When AuGaGe (space group P6₃mc, #186) is calculated with r2SCAN, the main component V_zz of the EFG tensor at Ga is -0.58 ×10²¹ V/m², the asymmetry parameter of the electric field gradient at Ga is 0.00, the absolute value of the nuclear quadrupole coupling constant of gallium is 2.42 MHz, the highest pure quadrupole resonance frequency of gallium is 1.21 MHz, the main component V_zz of the EFG tensor at Ge is -2.28 ×10²¹ V/m² and the asymmetry parameter of the electric field gradient at Ge is 0.00.

We ran r2SCAN+rVV10 on MnSbTe₂I (space group C2/m, #12) and found that its absolute value of the nuclear quadrupole coupling constant of iodine is 282 MHz and its highest pure quadrupole resonance frequency of iodine is 82.3 MHz.

When Ba₃ZnGa₂ (space group Cmmm, #65) is calculated with r2SCAN, the resistivity × MFP, worst axis is 26.0 ×10⁻¹⁶ Ω m².

We ran r2SCAN+U+rVV10 on KLiMnBr₆ (space group P312, #149) and found that its shortest Mn–Br bond length is 2.48 angstrom, its shortest Li–Br bond length is 2.65 angstrom and its shortest K–Br bond length is 3.21 angstrom.

When Rb₂HgTe (space group Fm-3m, #225) is calculated with r2SCAN+rVV10, the single-crystal elastic constant C11 is 25.3 GPa, the single-crystal elastic constant C12 is 13.0 GPa and the single-crystal elastic constant C44 is 13.4 GPa.

We ran r2SCAN on RhCuZnIn (space group F-43m, #216) and found that its interband part of Im ε(ω) at a photon energy of 0.5 eV is 36, its interband part of Im ε(ω) at a photon energy of 0.75 eV is 12, its interband part of Im ε(ω) at a photon energy of 1 eV is 4.9, its interband part of Im ε(ω) at a photon energy of 1.25 eV is 2.6, its interband part of Im ε(ω) at a photon energy of 1.5 eV is 3.5 and its interband part of Im ε(ω) at a photon energy of 2 eV is 7.7.

We ran r2SCAN on MgScZrS₄ (space group Imma, #74) and found that its main component V_zz of the EFG tensor at Mg is -0.17 ×10²¹ V/m², its asymmetry parameter of the electric field gradient at Mg is 0.13, its absolute value of the nuclear quadrupole coupling constant of magnesium is 0.814 MHz, its highest pure quadrupole resonance frequency of magnesium is 0.243 MHz, its main component V_zz of the EFG tensor at Sc is -0.52 ×10²¹ V/m² and its asymmetry parameter of the electric field gradient at Sc is 0.33.

When Sr₆Sb₂O₁₁ (space group P1, #1) is calculated with HSE06, the calculated band gap is 4.31 eV.

When Rb₃KZn₂Pb₂ (space group Pm, #6) is calculated with r2SCAN shifted to the HSE06 gap + spin-orbit coupling, the refractive index for 589 nm light polarised parallel to the b-axis is 3.66, the principal refractive index at 589 nm (21° from a) is 2.51 and the principal refractive index at 589 nm (axis inclined 39° to c) is 4.23.

We ran r2SCAN on InCrO₄F (space group C2/m, #12) and found that its main component V_zz of the EFG tensor at In is 2.76 ×10²¹ V/m², its asymmetry parameter of the electric field gradient at In is 0.31, its absolute value of the nuclear quadrupole coupling constant of indium is 51.5 MHz, its highest pure quadrupole resonance frequency of indium is 8.52 MHz, its main component V_zz of the EFG tensor at Cr is -1.03 ×10²¹ V/m² and its asymmetry parameter of the electric field gradient at Cr is 0.31.

We ran r2SCAN on LaNi₃Al₂ (space group P6/mmm, #191) and found that its absolute value of the nuclear quadrupole coupling constant of aluminum is 8.16 MHz and its highest pure quadrupole resonance frequency of aluminum is 2.45 MHz.

When CHLiO2 (space group C2/c) is calculated with r2SCAN+rVV10, the mean Bader atomic volume of lithium is 3.1 Å3, the mean Bader atomic volume of hydrogen is 7.9 Å3, the mean Bader atomic volume of carbon is 6.3 Å3 and the mean Bader atomic volume of oxygen is 18.5 Å3.

When Na₃PaV₂Te₆ (space group C2/m, #12) is calculated with r2SCAN+rVV10, the absolute local spin moment on Pa including SOC is 0.40 Bohr magnetons, the absolute local spin moment on V including SOC is 2.56 Bohr magnetons and the net spin moment μ_S from a spin-orbit calculation is 5.97 μB per formula unit.

We ran HSE06 on KBa2Nb3O10 (space group P4/mmm) and found that its calculated band gap is 2.83 eV.

When Np2H2I3Cl (space group P3m1) is calculated with r2SCAN+rVV10 shifted to the HSE06 gap, the calculated absorption onset energy minus bandgap is 0.01 eV, the absorption threshold for vertical transitions at α = 10 μm⁻¹ is 2.77 eV, the direct optical absorption coefficient α at λ = 589 nm is 0.00 per μm and the photovoltaic efficiency limit of a 0.5 μm film from direct optical transitions is 10.2 %.

When Mg6CoGa2 (space group Imm2) is calculated with r2SCAN, the calculated band gap is 0.00 eV.

We ran r2SCAN on Y₂Co₂SnSiC (space group Cm, #8) and found that its density of states at the Fermi level is 0.49 per eV per atom.

When Rb₂CeCl₆ (space group P-3m1, #164) is calculated with r2SCAN, the r2SCAN gap without SOC is 1.79 eV.

We ran r2SCAN+rVV10 on FrRbNaSb (space group P-3m1, #164) and found that its conduction-band density-of-states effective mass is 0.15 m₀, its effective density of states for electrons at room temperature is 1.4e+18 cm⁻³, its gap to the next-higher conduction band is 1.76 eV, its effective hole mass is 3.2 m₀, its effective hole mass for density of states calculations is 7.3 m₀ and its effective DOS N_v (T = 300 K) is 4.9e+20 cm⁻³.

When La₈AsTe₄S₃ (space group R-3m, #166) is calculated with r2SCAN+rVV10, the ΔE_f is -2.09 eV/atom.

When BaAgB9O15 (space group R3c) is calculated with r2SCAN, the conduction-band density-of-states effective mass is 0.87 m₀, the effective density of states for electrons at room temperature is 2e+19 cm⁻³, the gap to the next-higher conduction band is 0.58 eV, the effective hole mass for density of states calculations is 26 m₀, the effective DOS N_v (T = 300 K) is 3.3e+21 cm⁻³ and the energy separation ΔE to the next valence band is 0.00 eV.

We ran r2SCAN on LaSc2Mg (space group P4mm) and found that its reflectance at a wavelength of 450 nm is 61 %, its reflectance at a wavelength of 550 nm is 59 %, its reflectance at a wavelength of 633 nm is 63 % and its reflectance at a wavelength of 650 nm is 64 %.

We ran r2SCAN+rVV10 on C24H36N2O6S2 (space group P-1) and found that its absolute value of the nuclear quadrupole coupling constant of sulfur is 0.940 MHz and its highest pure quadrupole resonance frequency of sulfur is 0.475 MHz.

When ScHf2P (space group Cmcm) is calculated with r2SCAN, the ΔE_f is -0.83 eV/atom.